First-principles data

PET-MAD-S 1.6 (machine-learned potential) run on P2 Ru2 Sc1 (I4/mmm) finished: bulk modulus = 164 GPa
MACE-MPA-0 (machine-learned potential) run on CoPt7Si2 (I4/mmm) finished: bulk modulus = 213 GPa
MACE-MPA-0 (machine-learned potential) run on Mn8 Ta3 Zn1 (P3m1) finished: bulk modulus = 203 GPa
r2SCAN+D3(BJ) run on B2 C8 Hg1 N8 (P-3m1), cell parameters taken from ZnB2C8N8 finished: bulk modulus = 32 GPa
PET-OMat-S (machine-learned potential) run on Ce2 S2 Te1 (P-3m1), cell parameters taken from Lu2S2Te finished: bulk modulus = 69 GPa
PET-OMAD-S (machine-learned potential) run on ZrPdGe (Pnma) finished: bulk modulus = 148 GPa
MACE-MPA-0+D3(BJ) (machine-learned potential) run on S2 Si1 (P4_2/nmc) finished: bulk modulus = 33 GPa
EAM (force field) run on Co1 Ni7 Pd3 Pt1 (Pmm2) finished: bulk modulus = 168 GPa